Simulation summary

rhombohedral SnPbSeTe (space group R3m), (11-20)-oriented surface, 4.4 Å film
functional: DFT-PBE
electron affinity: 3.59 eV

WMo3 (space group Cmmm), (010) surface, 6.7 Å film
functional: DFT-PBEsol
work function: 4.84 eV

hexagonal Pd2Ge (space group P-62m), (10-10)-oriented surface, 17.3 Å film
functional: DFT-PBEsol
calculated band gap: 0.00 eV

trigonal In3As2Sb (space group P3m1), (11-20)-oriented surface, 6.6 Å film
functional: DFT-PBEsol
electron affinity: 4.53 eV